Calculated properties

Al5P3Sb2 in Imm2 by PET-OMAD-S (machine-learned potential) -> min. optical phonon freq. at Γ (imag. as negative) 59.27 1/cm
RuAsSe in P21/c, Br substituting for Se, 1 in 12 by HSE06 -> calculated widest band gap in the vicinity of the Fermi level 0.814 eV, calculated HOMO-LUMO gap 0.814 eV, total magnetization of the cell 1 μB, maximum spin magnetic moment on a single atom 0.369 μB
InAl5Sb6 in Pm, neutral Sb vacancy (site 5 of 6), 24-atom cell by HSE06 (remark: doubtful) -> total magnetization of the cell 0.000 μB, maximum spin magnetic moment on a single atom 0.000 μB
K2MgGeS4 in C2, (100) surface, 7.1 Å film by HISS+SOC (remark: doubtful: it includes the strain energy of another functional's geometry) -> surface energy γ 0.15 J/m2
Te4O9 in R-3, No. 148, As_Te defect (6-fold site), sublattice concentration 1/8 by EV93 (remark: doubtful) -> total magnetization of the cell 0.997 μB
cesium cobalt phosphide (CsCo2P2) in I4/mmm, No. 139, (101) slab, 14.1 Å thick film by PBEsol -> density of states within about 0.2 eV of the Fermi energy 0.426 states/eV per atom, degree of spin polarisation around EF -6.18 %, maximum spin magnetic moment on a single atom 0.521 μB
In3Al3N4P2 in P1, neutral N vacancy (next to 1 Al), 24-atom cell, from the pure elements by optB88-vdW (remark: doubtful: it includes the strain energy of another functional's geometry) -> formation energy E_f 2.34 eV
ordered Ge0.2Si0.8O2 in F222, No. 22, neutral Ge_Si defect, 30 atoms/cell by HLE16 -> calculated widest band gap in the vicinity of the Fermi level 5.875 eV, calculated HOMO-LUMO gap 5.875 eV
Nb6Mo5Ge in Immm by HSE06 (remark: doubtful: it includes the strain energy of another functional's geometry) -> formation enthalpy -0.20 eV atom⁻¹
orthorhombic inverse perovskite Sr3SiO(100) slab, 10.6 Å thick film by r2SCAN+rVV10 -> surface energy γ 0.76 J/m2
Y3Au2Zn3 intermetallic in Cmcm, No. 63 by PET-OMAD-S (machine-learned potential) (remark: without LO-TO splitting) -> maximum zone-center phonon frequency (no LO-TO splitting) 199 1/cm
La4PdPS2 in P2/m, No. 10 by HISS -> density of states within about 0.4 eV of the Fermi energy 0.456 states/eV per atom, Hill shear modulus 37.18 GPa, aggregate Young's modulus Y (VRH) 96.12 GPa, Poisson's ratio (Hill) 0.293, polycrystalline longitudinal sound velocity 4.643 km s⁻¹, shear sound speed (polycrystalline) 2.514 km s⁻¹
Zr5Sb3S in P63/mcm, Mo substituting for Sb, 1 in 12 by HSE06 -> density of states within about 0.4 eV of the Fermi energy 0.465 states/eV per atom
TlI3 in Pnma, (010) surface, 9.3 Å film by HSE06 -> calculated energy gap 2.42 eV
Ti3Bi intermetallic in I4/mcm, No. 140 by HSE06 (remark: doubtful: it includes the strain energy of another functional's geometry) -> formation enthalpy -0.13 eV atom⁻¹
Fe5CoNi4 intermetallic in P4/mmm, No. 123, (110) slab, 3.5 Å thick film by HSE12s (remark: doubtful: the run may have ended in a false, metastable or unconverged electronic or spin state) -> electron work function 4.00 eV
IrAsTe in Pmn2_1, No. 31 by PET-OMat-S+D3(BJ) (machine-learned potential) -> atomic volume 20.4 A^3/atom
strontium iodide in R-3m, No. 166 by HSE06+D3 -> calculated lowest direct band-gap energy E_dir 4.968 eV, hole effective mass (harmonic mean over directions) 0.887 m0
ordered Cd0.25Zn0.75Te in P-4m2, No. 115, neutral V_Zn defect (site 1 of 2), 32-atom supercell, referenced to the pure elements by MACE-MPA-0 (machine-learned potential) -> formation energy E_f 1.63 eV
Sc5SnBi4 intermetallic in I4/m, No. 87 by r2SCAN+SOC -> density of states within about 0.2 eV of the Fermi energy 0.261 states/eV per atom
Co2PdNi2 intermetallic in R-3m, No. 166, (10-11) slab, 4.4 Å thick film by PBEsol+DMFT -> calculated energy gap 0.00 eV
titanium palladium oxide (TiPd2O6) in P-31m, No. 162 by SevenNet-0 (machine-learned potential) -> atomic volume 10.9 A^3/atom
lead tin selenide (Pb4SnSe5) in Immm, No. 71, (100) slab, 6.4 Å thick film by PBEsol -> calculated energy gap 0.00 eV
Ti2Nb2C3 in C2/m, (001) surface, 5.3 Å film by r²SCAN -> density of states within about 0.2 eV of the Fermi energy 0.744 states/eV per atom